First-principles data

formula & space group & system & functional & remark & energy relative to the P3m1 order with 22% unlike pairs [meV/atom] \\
\hline
ordered WS$_{0.5}$SeTe$_{0.5}$ & P3m1, no. 156 & P3m1-type order, 13% pairs of dissimilar atoms & r2SCAN+D3(BJ) & doubtful: a label or description may not fit the structure that was computed & -6.033 \\